DFT results

* amorphous InGaZnO4 generated with a cooling rate of 3 K/ps, Ga atom (with a share of the trapped electrons; neighbours O at 1.85, 1.91 and 1.95 Å; nearest metal Ga at 2.37 Å; 1.92 Å from the defect) at an O vacancy (charge 0; the missing O was bonded to 3 Ga; nearest metals Ga at 1.7 Å, Ga at 1.9 Å, Ga at 2.4 Å, Ga at 2.8 Å and Zn at 3.3 Å): r2SCAN (remark: a learned potential made the glass) change in s-orbital occupation in the atomic sphere relative to the same atom in the defect-free structure 0.17